First-principles data

LaTaP2Cl2 in R-3m (at 2 GPa) was studied in PBE, where its relative volume variation equals -3.127 %.
Within r2SCAN, Cu2NF in P-4m2, #115 (under an applied pressure of 10 GPa) is found to have a relative volume variation of -7.423 %.